Crystal	System	Method	Remark	log₁₀ K_bind (25 °C)
aqueous complex formation ([Pd(H2O)4]^2+ + C3H3N2^- = [Pd(C3H4N2)(OH)(H2O)2]^+ + H2O)	ligand, in any protonation state: pyrazole	ωB97M-V/C-PCM//B3LYP-D4 with no outer waters	the same calculation in ωB97M-V/SMD missed its lab check	36.9